Simulation summary

DFT-HSE06 run on bixbyite In2O3 in Ia-3, C on O's site next to Sn on In's site, charge 0, spin 1/2, on the In site with 6 O at a mean 2.18 Å, about C1 symmetry, nucleus: In with 5 O at 2.14 to 2.43 Å and 1 C at 2.18 Å, 2.18 Å from the atom with the most spin finished: e²Qq/h of ¹¹⁵In = -265 MHz, EFG asymmetry parameter η = 0.27, Voronoi spin population of the atom = -0.001 electrons, s-orbital spin population in the atom's PAW sphere = -0.008 electrons, N_p↑ − N_p↓ in the atom's PAW sphere = -0.003 electrons, integrated d spin density inside the atomic PAW sphere = 0.004 electrons
ωB97M-V/SMD//B3LYP-D4 run on intermediate in the aqueous cleavage of the Si-Si bond of SiH3-SiH3 (a cluster model of silicon) by HF2⁻, no further explicit waters, etchant at 1 mol/L, associative path; at this point: adduct finished: Wiberg bond order (WBO) of the silicon–silicon bond to the leaving group = 0.96, IAO-derived charge of the silicon center = 0.70 e, net atomic charge of the leaving Si from IAO population analysis = 0.33 e, bond order (Wiberg) of the new Si–F linkage = 0.38
RPBE//rev-vdW-DF2 run on the reaction SiCl2N(CH3)2* → SiClN(CH3)2* + Cl* on Mo/Si-terminated tetragonal MoSi2(110) (remark: not checked against measurements) finished: ΔE_rxn (species adsorbed separately) = -0.29 eV
PW6B95-D3(BJ)//ωB97X-D3(BJ) run on gas-phase ligand exchange Cu(hfac)(vtms) + BH3 → CuH(vtms) + BH2OC(CF3)(CHC(CF3)(O)), hfac: hexafluoroacetylacetonate, vtms: vinyltrimethylsilane, SiC5H12 (remark: not checked against measurements) finished: 298 K reaction enthalpy = 17.9 kJ/mol
RPBE//rev-vdW-DF2 run on reaction of adsorbed hfac with adsorbed HCOOH to give adsorbed Hhfac and adsorbed HCOO on Rh(100), Hhfac: hexafluoroacetylacetone (enol), hfac: hexafluoroacetylacetonate (remark: a lower minimum lies just before the saddle) finished: activation energy relative to the separately adsorbed reactants = 0.13 eV
RPBE on r²SCAN geometries run on NbN in #187, In diffusing by the vacancy mechanism, substitutional on the N site, paired with V_N (remark: the same calculation in r2SCAN missed its lab check) finished: E_a for diffusion at constant c_v = 2.33 eV
PBEsol ΔSCF on HSE06 geometries run on pseudomorphic Al₀.₂₅Ga₀.₇₅N/GaN(0001), N atom (bonded to 1 Al at 1.90 Å and 3 Ga at 1.95 to 1.96 Å; 3.2 Å from the defect's centre; 1.0 Å into the Al0.25Ga0.75N from the interface at the Ga face (0001) of GaN) at an N vacancy (charge 0; spin moment 1 μB; 1.0 Å into the Al0.25Ga0.75N from the interface at the Ga face (0001) of GaN) in a stack (remark: atoms' shifts narrowly missed their lab check; one small model of the interface; the alloy is an ordered stand-in; includes this model's interface dipole) finished: nitrogen 1s chemical shift excluding final-state screening, referred to the average photoemission line inside the GaN without the defect = -0.11 eV, contribution of final-state effects to the nitrogen 1s XPS peak shift from the mean position inside the GaN without the defect = -0.05 eV
HISS run on c-Si, S_Si-C_Si, spin magnetic moments of 1 and 0 μB in charge states +1 and 0, respectively (remark: such values missed their lab check) finished: free-to-bound emission linewidth at 0 K (electron capture in charge state +1) = 0.18 eV, full width at half maximum of the emission band at 0 K for hole capture at charge 0 = 0.18 eV
ωB97M-V//ωB97X-D3(BJ) run on gaseous CoCp(CO)(py), name: carbonyl(cyclopentadienyl)(pyridine)cobalt (remark: not checked against measurements; a ground state's spin is unsure; spin-contaminated) finished: electron affinity at the fixed neutral geometry = 0.12 eV, electron affinity E(optimized neutral) − E(optimized anion) = 0.56 eV
DFT-r2SCAN run on TiSi in Pnma, Al migration by the interstitial mechanism, axes b < c < a (remark: not checked against measurements) finished: E_m along [100] = 2.25 eV, migration barrier in all three dimensions = 2.30 eV, formation energy of the highest transition state for Al migration, referenced to bulk Al = 6.56 eV, energy of the true interstitial relative to the lowest-energy configuration, in which it occupies a host site = 0.52 eV, activation energy for migration as a true interstitial, with no stop on a host atom's site = 1.77 eV
DFT-r2SCAN run on ZnS in P63mc, (0001) surface, wurtzite structure, 18.8 Å slab, with a stepped cut in a cell of 7.62 × 7.62 Å at 60° (remark: may depend on the slab's thickness; may be a surface state) finished: ionization potential, lower of its 2 distinct values = 5.55 eV, larger of the 2 distinct ionization energies = 5.59 eV
ωB97M-V//ωB97X-D3(BJ) run on gas-phase ligand exchange PtH2(CH3)Cp + SiH4 → PtH3Cp + SiH3CH3 (remark: not checked against measurements) finished: 298 K reaction enthalpy = -69.8 kJ/mol, reaction Gibbs energy Δ_rG at 100 °C and 1 bar = -80.7 kJ/mol, reaction Gibbs energy Δ_rG at 200 °C and 1 bar = -83.7 kJ/mol, reaction Gibbs energy Δ_rG at 300 °C and 1 bar = -86.8 kJ/mol, reaction Gibbs energy Δ_rG at 400 °C and 1 bar = -89.9 kJ/mol
rev-vdW-DF2 run on (101)-oriented alpha-cristobalite SiO₂ with 4.9 Q3 Si-OH surface sites per nm², band of the Si-O stretch of O bonded to Hf and Si (mixed with the Hf-O stretch of O bonded to Hf and Si; one mode per cell) at the reacting site before the step O-HfI3* + H2O → O-HfI2(OH)* + HI (earlier: HfI4 binds at O-H and loses I as HI), supercell cross-section 1.6 nm² finished: average bond length for the stretching mode = 1.633 angstrom
DFT-r2SCAN run on NbSi2 in P6222, Ir on Nb's site finished: Bader charge on Ir = -1.17 e, Ir magnetic moment = 0 μB, trace of the relaxation volume tensor = -5.3 Å3, closest Ir-Si contact = 2.59 angstrom, closest Ir-Nb contact = 3.25 angstrom
r²SCAN with a full core hole run on a-In-Ga-O (cation ratio In:Ga = 1:2), O atom (neighbours Ga at 1.91 Å (which has 4 O), Ga at 1.92 Å (4 O), In at 2.26 Å (5 O); 1.64 Å from the defect) at an O vacancy (charge +2; the missing O was bonded to 3 Ga; nearest metals Ga at 1.9 Å, Ga at 2.1 Å, Ga at 2.4 Å, Ga at 3.1 Å and In at 3.3 Å), spectrum broadened by 1 eV, photon energies calibrated using the experimental ZnO peak (remark: such values missed their lab check; a learned potential made the glass) finished: oxygen K-edge photoabsorption onset (defined by σ reaching 0.25 Mb) = 532.42 eV, normalized first moment of the O K-edge XAS spectrum over 528–548 eV = 538.18 eV, O K-edge XANES peak energy (peak 1 of 3) = 534.3 eV, O K-edge XAS peak position (peak 2 of 3) = 536.8 eV, energy of the 3rd of 3 absorption maxima at the oxygen K edge = 543.7 eV
DFT-r2SCAN run on Al3Sc in Pm-3m, L12 structure, in uniaxial strain normal to (100), lateral lattice held (remark: past the first instability in r2SCAN) finished: relative change in volume ΔV/V_0 under 15% tensile strain = 15.0 %, relative change in volume ΔV/V_0 under 18% tensile strain = 18.0 %, relative change in volume ΔV/V_0 under 21% tensile strain = 21.0 %, relative change in volume ΔV/V_0 under 24% tensile strain = 24.0 %, relative change in volume ΔV/V_0 under 27% tensile strain = 27.0 %, relative change in volume ΔV/V_0 under 30% tensile strain = 30.0 %